Simulation summary

crystal; space group; case; method; vacuum work function [eV]
TaMo3C2N2; P-6m2, #187; (11-20) slab, slab thickness = 5.8 Å; DFT (PBEsol); 4.05
Y2Ni2Cu3; C2/m, #12; (100) slab, slab thickness = 8.8 Å; DFT (PBEsol); 3.15